compound & space group & method & ΔEf [eV/atom] \\
\hline
Bi4As2S3 & P-3m1 & rev-vdW-DF2 & -0.2 \\
LaPd4As2 & P4_2/mnm & r²SCAN & -0.8 \\
MAX-phase Nb2GeC & - & r²SCAN & -0.6 \\
Nb5Ga4 & P63/mcm & r²SCAN & -0.4 \\
YRhSi & Pnma & r²SCAN & -1.1 \\
CsCl-type ThTe & - & r2SCAN+rVV10 & -1.3 \\
RbGeIO6 & P312 & HSE06 & -1.0 \\